First-principles data

Q: What does B3LYP give for ordered Al0.75In0.25P in P-43m, No. 215 (uniaxially strained by -1% along [001])?
A: The calculated band gap is 2.96 eV.